DFT results

We ran ωB97M-V//r2SCAN+rVV10 on the reaction O-H* + ZrCl4 → O-ZrCl3* + HCl at a full inhibitor layer of (dimethylamino)trimethylsilane (bound by SiMe3(NMe2) + H* → SiC3H9* + C2H7N; 2.8 per nm²) on OH-terminated amorphous SiO2 (4.1 OH nm⁻²) (surface cell area 1.45 nm²) (remark: not checked against measurements; one patch of a glass that a learned potential made; the slab has a lower form) and found that its energy of the transition state with respect to the separated reactants is 0.42 eV, its activation energy Ea referenced to the adsorbed state is 1.07 eV, its transition-state energy difference between the inhibited and uninhibited surfaces (inhibited − uninhibited, each at its best site) is 1.11 eV, its ΔE, separated reactants → adsorbed products is 0.11 eV and its reaction energy from the separated reactants to the separated products is -0.07 eV.